Computed values

BEEF-vdW run on Mo2VO6 [P42/mnm] finished: magnetization M = 0.17 μ_B/atom
HSE06 run on rhombohedral La2FePdO6 [R-3, #148] (remark: not the ground state) finished: magnetization M = 0.40 μ_B/atom
HISS run on tetragonal Fe5Co3 [I4/mmm, #139], (1 0 0) slab, t_film = 7.9 Å (remark: doubtful: the cells may be in different spin or electronic states, so their differences needn't come from the stated change) finished: magnetization M = 2.62 μ_B/atom
PBEsol run on Fe4Pt2Ni [I4mm] finished: magnetization M = 1.60 μ_B/atom
PBEsol run on DyTl [Pm-3m] finished: magnetization M = 2.31 μ_B/atom
optB88-vdW run on NaOsOCl4 [C2/m] (remark: doubtful) finished: magnetization M = 0.02 μ_B/atom
PBEsol run on tetragonal MoCr3Rh4 [I4/mmm, #139], (1 0 0) slab, t_film = 3.7 Å (remark: not the ground state; doubtful: the run may have ended in a false, metastable or unconverged electronic or spin state) finished: magnetization M = 0.89 μ_B/atom
r2SCAN+rVV10 run on trigonal Fe2Co3Ga [P-3m1, #164], (10-10) slab, t_film = 6.9 Å finished: magnetization M = 1.76 μ_B/atom